DFT results

Ag1 Ba2 Cu1 Sb2 (space group No. 187) by GGA-PBEsol -> density 6.512 g/cm³, mean distance to the nearest neighbour 2.984 Å, lattice constant a 4.682 Å, lattice constant c 9.262 Å, mean distance from the Ag site to its 3 nearest neighbours 2.703 Å
Ag2 Br4 Cs1 Li1 (space group No. 23) by HSE -> density 4.089 g/cm³, mean distance to the nearest neighbour 2.670 Å, lattice constant a 7.137 Å, lattice constant b 8.304 Å, lattice constant c 9.252 Å, mean distance from Ag to its 3 nearest neighbours 2.703 Å
Cs2InGaH4 (space group Amm2) by r²SCAN -> density 3.840 g/cm³, mean distance to the nearest neighbour 2.063 Å, lattice constant a 4.943 Å, lattice constant b 6.123 Å, lattice constant c 12.98 Å, mean distance from the Cs site to its 6 nearest neighbours 3.071 Å
Ga1 Pt2 Zn2 (space group No. 164) by r²SCAN -> density 12.14 g/cm³, mean distance to the nearest neighbour 2.531 Å, lattice constant a 4.205 Å, lattice constant c 5.277 Å, mean distance from the Ga site to its 6 nearest neighbours 2.559 Å
HfTaAl2 (space group Cmmm) by r²SCAN -> density 9.817 g/cm³, mean distance to the nearest neighbour 2.904 Å, lattice constant a 5.809 Å, lattice constant b 8.290 Å, lattice constant c 2.904 Å, mean distance from the Hf site to its 12 nearest neighbours 2.913 Å
Sn1 Te6 Ti1 (space group No. 6) by rVV10 -> density 6.198 g/cm³, mean distance to the nearest neighbour 2.873 Å, lattice constant a 6.090 Å, lattice constant b 3.834 Å, lattice constant c 10.70 Å, β of the conventional cell 90.10 °
Rh2 Ta1 W5 (space group No. 115) by r²SCAN -> density 17.29 g/cm³, mean distance to the nearest neighbour 2.566 Å, lattice constant a 4.998 Å, lattice constant c 5.021 Å, mean distance from the W site to its 14 nearest neighbours 2.909 Å
Ag1 Ba2 Br1 O2 (space group No. 166) by r²SCAN -> density 5.056 g/cm³, mean distance to the nearest neighbour 2.442 Å, lattice constant a 4.274 Å, lattice constant c 30.80 Å, mean distance from the Ag site to its 2 nearest neighbours 2.025 Å
W3MoRu2 (space group P4/mmm) by r²SCAN -> density 15.48 g/cm³, mean distance to the nearest neighbour 2.692 Å, lattice constant a 3.201 Å, lattice constant c 8.898 Å, mean distance from the W site to its first shell of neighbours 2.847 Å
Cd2 Ga3 Li1 Sc6 (space group No. 71) by r²SCAN -> density 4.956 g/cm³, mean distance to the nearest neighbour 2.924 Å, lattice constant a 4.815 Å, lattice constant b 6.821 Å, lattice constant c 14.50 Å, mean distance from Cd to its 8 nearest neighbours 2.961 Å
C2 Sc1 Ta1 (space group No. 166) by r²SCAN -> density 8.871 g/cm³, mean distance to the nearest neighbour 2.246 Å, lattice constant a 3.193 Å, lattice constant c 15.90 Å, mean distance from the Sc site to its 6 nearest neighbours 2.321 Å
AlInWO6 (space group P312) by HSE -> density 7.454 g/cm³, mean distance to the nearest neighbour 1.945 Å, lattice constant a 4.989 Å, lattice constant c 4.358 Å, mean distance from Al to its 6 nearest neighbours 1.926 Å, mean distance from In to its 6 nearest neighbours 2.129 Å
MgPb4Se2S3 (space group Imm2) by GGA-PBEsol -> density 7.260 g/cm³, mean distance to the nearest neighbour 2.832 Å, lattice constant a 4.090 Å, lattice constant b 5.934 Å, lattice constant c 20.87 Å, mean distance from S to its 6 nearest neighbours 2.918 Å
I4 K1 Pb1 Tl1 (space group No. 8) by HSE -> density 5.042 g/cm³, mean distance to the nearest neighbour 3.324 Å, lattice constant a 15.92 Å, lattice constant b 4.651 Å, lattice constant c 10.02 Å, β of the conventional cell 121.7 °
Ag2 Ca1 Cd2 (space group No. 139) by r²SCAN -> density 6.818 g/cm³, mean distance to the nearest neighbour 2.891 Å, lattice constant a 4.315 Å, lattice constant c 12.57 Å, mean distance from the Cd site to its 9 nearest neighbours 3.034 Å
Ir1 Mo2 Zn1 (space group No. 123) by r²SCAN -> density 12.76 g/cm³, mean distance to the nearest neighbour 2.663 Å, lattice constant a 3.766 Å, lattice constant c 4.125 Å, mean distance from the Mo site to its 12 nearest neighbours 2.750 Å